reaction MoCp(CO)2(NO)* → MoCp(CO)2* + NO* on Mo(110) / rev-vdW-DF2 (remark: an earlier saddle may be higher; it probably has a faster way to split) / length of the breaking Mo-O bond in the transition state 2.92 Å / TS imaginary mode frequency with a frozen slab (absolute value) 98 cm-1 / net QTAIM charge on the adsorbate in the transition state -3.00 e / zero-point energy correction to the forward activation energy -0.02 eV
Mo(OH)(ads) + H(ads) → Mo(ads) + H2O(ads) on Si-terminated tetragonal MoSi2(112) / rev-vdW-DF2 (remark: the saddle is only one stage's, and another may be higher; DFT didn't follow the whole path) / length of the breaking Mo-O bond in the transition state 2.11 Å / transition-state O–H distance for the bond being formed 1.35 Å / TS imaginary mode frequency with a frozen slab (absolute value) 1287 cm-1 / net QTAIM charge on the adsorbate in the transition state 0.04 e / zero-point energy correction to the forward activation energy -0.05 eV